When Al-site vanadium in wurtzite aluminium nitride (neutral charge state, spin moment 2 μ<sub>B</sub>, orientationally averaged) is calculated with PBEsol (partly with r2SCAN force constants) + T-matrix and Boltzmann transport (remark: the same calculation in r2SCAN missed its lab check; leaves out scattering by the defect's spin or reorientation), the k<sub>L</sub> (300 K, defect conc. 1e17 cm⁻³) is 312 W/mK, the κ<sub>L</sub> at room temperature with 1 × 10¹⁸ defects/cm³ is 307 W/mK, the lattice thermal conductivity (LTC) with 1 × 10^19 defects/cm^3 at room temperature is 272 W/mK, the κ<sub>latt</sub>(300 K) at a defect concentration of 1×10²⁰ cm⁻³ is 169 W/mK and the phononic thermal conductivity at room temperature with 1 × 10²¹ defects per cubic centimetre is 67.7 W/mK.